{"formula": "Co6SiSb", "sg": "P4/mmm", "case": "-2.25% uniaxial strain along [001]", "xc": "SevenNet-l3i5 (machine-learned potential)", "E_strain [meV per atom]": 1.878, "uniaxial stress σ (positive in tension) [GPa]": -2.172}
{"formula": "chalcopyrite CuGaS2", "sg": "I-42d", "case": "-1.2% biaxial strain in the (110) plane", "xc": "PET-OMAD-S (machine-learned potential)", "E_strain [meV per atom]": 2.476, "mean in-plane stress (negative in compression) [GPa]": -1.830}
{"formula": "BaCu2Se4Si", "sg": "I222, #23", "case": "+0.8% axial strain in the [100] direction", "xc": "SevenNet-0 (machine-learned potential)", "E_strain [meV per atom]": 0.261, "uniaxial stress σ (positive in tension) [GPa]": 0.415}
{"formula": "wurtzite indium antimonide", "sg": "P63mc, #186", "case": "+1.12% shear, axes [11-20] and [0001]", "xc": "DFT (PBEsol)", "E_strain [meV per atom]": 0.214, "shear stress τ [GPa]": 0.181}
{"formula": "Pt8Sn", "sg": "I4/mmm, #139", "case": "under biaxial strain of +1.6% in the (110) plane, other dimensions fixed", "xc": "PET-OMat-S (machine-learned potential)", "E_strain [meV per atom]": 10.71, "mean in-plane stress (negative in compression) [GPa]": 6.404}
{"formula": "Au2CuPd5", "sg": "I4/mmm, #139", "case": "+1.5% axial strain in the [100] direction", "xc": "SevenNet-0 (machine-learned potential)", "E_strain [meV per atom]": 0.915, "uniaxial stress σ (positive in tension) [GPa]": 1.168}
{"formula": "MnS2", "sg": "P63mc", "case": "-2.4% biaxial strain in the (0001) plane", "xc": "r2SCAN+rVV10", "remark": "doubtful", "E_strain [meV per atom]": 11.05}
{"formula": "Ge2SnSiO8", "sg": "Pmmm", "case": "+2% uniaxial strain along [001], other dimensions held", "xc": "MACE-MPA-0 (machine-learned potential)", "E_strain [meV per atom]": 4.796, "uniaxial stress σ (positive in tension) [GPa]": 7.402}
{"formula": "CoNiPtSi3", "sg": "Pmm2, #25", "case": "under biaxial strain of +1% in the (100) plane", "xc": "PET-OMat-S (machine-learned potential)", "remark": "doubtful: it relaxed to a cell whose proportions differ from the given one's by over 8%", "E_strain [meV per atom]": 0.237, "mean in-plane stress (negative in compression) [GPa]": 0.338}
{"formula": "Ni3O7Zn", "sg": "R-3, #148", "case": "under biaxial strain of +2% in the (0001) plane, other dimensions fixed", "xc": "DFT (PBEsol)", "E_strain [meV per atom]": 9.368, "mean in-plane stress (negative in compression) [GPa]": 7.644}
{"formula": "scheelite-type lutetium orthovanadate", "case": "+0.8% axial strain in the [100] direction", "xc": "DFT (r2SCAN)", "E_strain [meV per atom]": 0.311, "uniaxial stress σ (positive in tension) [GPa]": 1.363}
{"formula": "AlNZr3", "sg": "Cmcm, #63", "case": "under biaxial strain of -0.8% in the (010) plane", "xc": "SevenNet-0 (machine-learned potential)", "E_strain [meV per atom]": 1.051, "mean in-plane stress (negative in compression) [GPa]": -1.215}
{"formula": "Ba3Y4O9", "sg": "R3", "case": "+2% biaxial strain in the (10-10) plane, other dimensions held", "xc": "PET-OMAD-S (machine-learned potential)", "E_strain [meV per atom]": 9.613, "mean in-plane stress (negative in compression) [GPa]": 4.428}
{"formula": "CuSr", "sg": "R-3m, #166", "case": "under biaxial strain of -0.75% in the (0001) plane", "xc": "PET-OMat-S (machine-learned potential)", "E_strain [meV per atom]": 0.661, "mean in-plane stress (negative in compression) [GPa]": -0.462}
{"formula": "Ge4TaZr5", "sg": "P4/m, #83", "case": "under biaxial strain of +2% in the (001) plane, other dimensions fixed", "xc": "DFT (r2SCAN)", "E_strain [meV per atom]": 15.77, "mean in-plane stress (negative in compression) [GPa]": 6.427}
{"formula": "BaIrRhSn2", "sg": "I-4m2, #119", "case": "under biaxial strain of -1.2% in the (100) plane", "xc": "PET-OMAD-S (machine-learned potential)", "E_strain [meV per atom]": 2.516, "mean in-plane stress (negative in compression) [GPa]": -1.482}